DFT results

r2SCAN+rVV10 shifted to the HSE06 gap run on C10H13N3O7 [P21] finished: energy at which direct absorption first reaches 1 per micrometre = 3.89 eV, calculated absorption onset relative to the band gap = 0.01 eV, energy at which direct absorption first reaches 10 per micrometre = 4.40 eV, α_dir(589 nm) = 0.00 per μm, ideal PCE at 0.5 μm absorber thickness (direct transitions only) = 0.1 %